| crystal | symmetry | functional | CIELAB lightness L* | a* (CIELAB colour) | colour coordinate b* | CIELAB chroma C* |
|---|---|---|---|---|---|---|
| La2RhGa2 | C2/m | r2SCAN meta-GGA | 79 | 0.00 | 2 | 2 |
| tetragonal ordered NiIn0.5Al0.5 | P4/mmm, No. 123 | r2SCAN meta-GGA | 73 | -7 | 0.00 | 7 |
| tetragonal Ba-Ru-Zn-Ga compound BaRuZnGa2 | P4/mmm, No. 123 | r2SCAN meta-GGA | 70 | 0.00 | -3 | 3 |
| tetragonal Ba2Pd4Ge3Bi | P-4m2, No. 115 | r2SCAN meta-GGA | 80 | 0.00 | 24 | 24 |
| tetragonal Sc-Pt-Ag compound Sc4PtAg3 | P4/mmm, No. 123 | r2SCAN meta-GGA | 68 | 9 | 9 | 13 |
| cubic Li-Au-Bi compound Li2AuBi | F-43m, No. 216 | r2SCAN meta-GGA | 69 | 2 | -5 | 5 |
| monoclinic lanthanum hafnium gold arsenide (LaHfAuAs3) | P2_1/m, No. 11 | r2SCAN meta-GGA | 73 | -4 | -1 | 4 |
| tetragonal Ca-Zr-Zn compound CaZr4Zn5 | P4/mmm, No. 123 | r2SCAN meta-GGA | 79 | -2 | 2 | 3 |
| tetragonal W-Mo-Rh compound WMoRh | I4mm, No. 107 | r2SCAN meta-GGA | 84 | 0.00 | 0.00 | 0.00 |
| monoclinic scandium rhodium gallium germanide (Sc2Rh2Ga3Ge) | Cm, No. 8 | r2SCAN meta-GGA | 74 | 7 | 0.00 | 7 |
| CaYPt2Ga2 | P-3m1 | r2SCAN meta-GGA | 78 | 4 | 12 | 13 |
| rhombohedral barium nickel gold germanide (Ba2NiAu6Ge) | R-3m, No. 166 | r2SCAN meta-GGA | 73 | 7 | -3 | 7 |